Computed values

Calculations on Rb3Pu2HfTe6 [C2/m] with r2SCAN+rVV10 yield a nearest neighbours (Hf–Te) of 2.94 Å, a nearest neighbours (Pu–Te) of 3.17 Å and a nearest neighbours (Rb–Te) of 3.56 Å.
Calculations on Ba4Re6O19 [I23] with r2SCAN yield a nearest neighbours (Re–O) of 1.92 Å and a nearest neighbours (Ba–O) of 2.51 Å.
With r2SCAN+rVV10, we obtain for C6H5FN2O2 [P21/c] a nearest neighbours (C–H) of 1.08 Å, a nearest neighbours (O–N) of 1.22 Å, a nearest neighbours (C–N) of 1.33 Å and a nearest neighbours (C–F) of 1.39 Å.
Calculations on YScMg2 [P4/mmm] with r2SCAN yield a nearest neighbours (Sc–Mg) of 3.13 Å and a nearest neighbours (Y–Mg) of 3.30 Å.
Calculations on Ca4LaIn5 [P4/mmm] with r2SCAN yield a nearest neighbours (Ca–In) of 3.31 Å and a nearest neighbours (La–In) of 3.43 Å.
Calculations on Tb3O2(SeO3)2Cl [Pnma] with r2SCAN yield a nearest neighbours (Se–O) of 1.69 Å, a nearest neighbours (Tb–O) of 2.20 Å and a nearest neighbours (Tb–Cl) of 2.81 Å.
Calculations on YTa2Ru3 [P4/mmm] with r2SCAN yield a nearest neighbours (Ta–Ru) of 2.63 Å and a nearest neighbours (Y–Ru) of 3.09 Å.
With r2SCAN+rVV10, we obtain for C10H9N3O2S2 [P-1] a nearest neighbours (C–S) of 1.67 Å.
Calculations on LaAgGa2 [Cmcm] with r2SCAN yield a nearest neighbours (Ga–Ga) of 2.55 Å, a nearest neighbours (Ag–Ga) of 2.86 Å and a nearest neighbours (La–Ga) of 3.16 Å.
With r2SCAN, we obtain for VCr2Ga [P42/mmc] a nearest neighbours (V–V) of 2.34 Å, a nearest neighbours (Cr–Cr) of 2.40 Å and a nearest neighbours (Cr–Ga) of 2.63 Å.
With r2SCAN+U+rVV10, we obtain for Cs2Mn3I8 [C2/m] a nearest neighbours (Mn–I) of 2.88 Å and a nearest neighbours (Cs–I) of 3.73 Å.
With r2SCAN, we obtain for Mg5HfRh6 [Cmmm] a nearest neighbours (Mg–Rh) of 2.67 Å and a nearest neighbours (Hf–Rh) of 2.68 Å.
Calculations on CmOCl [P4/nmm] with r2SCAN yield a nearest neighbours (Cm–O) of 2.32 Å and a nearest neighbours (Cm–Cl) of 3.10 Å.
With r2SCAN, we obtain for Y2Pt5Ga4 [Fmmm] a nearest neighbours (Pt–Ga) of 2.47 Å and a nearest neighbours (Y–Ga) of 3.15 Å.
Calculations on Mg3UN4 [I4/mmm] with r2SCAN yield a nearest neighbours (U–N) of 2.04 Å and a nearest neighbours (Mg–N) of 2.19 Å.
With r2SCAN, we obtain for Cs3TiF8 [Cmcm] a nearest neighbours (Ti–F) of 1.88 Å, a nearest neighbours (F–F) of 1.93 Å and a nearest neighbours (Cs–F) of 2.81 Å.
With r2SCAN, we obtain for WNi2Pt [Pnma] a nearest neighbours (W–Ni) of 2.48 Å and a nearest neighbours (Ni–Pt) of 2.57 Å.
With r2SCAN, we obtain for CoPt [Cmcm] a nearest neighbours (Co–Co) of 2.39 Å and a nearest neighbours (Co–Pt) of 2.61 Å.
With r2SCAN, we obtain for LaCo2Zn [R3m] a nearest neighbours (Co–Co) of 2.36 Å, a nearest neighbours (Co–Zn) of 2.48 Å and a nearest neighbours (La–Zn) of 3.05 Å.
With r2SCAN+rVV10, we obtain for CsSrP [P4/nmm] a nearest neighbours (Sr–P) of 3.05 Å and a nearest neighbours (Cs–P) of 3.51 Å.
Calculations on SrAg5Ga7 [Imm2] with r2SCAN yield a nearest neighbours (Ga–Ga) of 2.62 Å, a nearest neighbours (Ag–Ga) of 2.68 Å and a nearest neighbours (Sr–Ga) of 3.28 Å.
With r2SCAN, we obtain for Na3Zn2RuO6 [C2/m] a nearest neighbours (Ru–O) of 1.97 Å, a nearest neighbours (Zn–O) of 2.13 Å and a nearest neighbours (Na–O) of 2.31 Å.
Calculations on RbTlSe [P3m1] with r2SCAN+rVV10 yield a nearest neighbours (Tl–Se) of 2.97 Å and a nearest neighbours (Rb–Se) of 3.31 Å.
With r2SCAN+rVV10, we obtain for Y8Si3PTe4 [R-3m] a nearest neighbours (Y–P) of 2.86 Å, a nearest neighbours (Y–Si) of 2.86 Å and a nearest neighbours (Y–Te) of 3.13 Å.